Calculated properties

crystal, space group, theory, remark, excess enthalpy over a mechanical mixture of F-43m ZnS and F-43m ZnTe [meV/atom]
Zn4TeS3, P-43m, PBEsol+U, doubtful: it includes the strain energy of another functional's geometry, 51.53
ordered ZnTe0.75S0.25, P-43m, WC, doubtful: it includes the strain energy of another functional's geometry, 43.07